First-principles data

Calculations on trigonal Ga3 In1 Se2 Te2 [P3m1] (+1% biaxial strain parallel to (0001)) with HSE06@PBE yield a calculated band gap of 0.53 eV.
With GGA-PBE, we obtain for Ge5Si9 [C2] (+1.6% biaxial strain in the (001) plane) a longest distance from Si to its first shell of neighbours of 2.461 Å and a strain normal to the (001) plane of -0.881 %.
Calculations on rhombohedral Si7 Sn3 [R3m] (-2% biaxial strain parallel to (0001)) with GGA-PBEsol yield a lattice constant a of 3.995 Å, a lattice constant c of 50.53 Å, a density of 3.942 g/cm³, a mean distance to the nearest neighbour of 2.400 Å, a shortest distance from Si to its first shell of neighbours of 2.322 Å and a longest distance from Si to its first shell of neighbours of 2.592 Å.
With PBE+U, we obtain for Hf2TiO6 [Immm] a calculated smallest direct gap of 2.099 eV.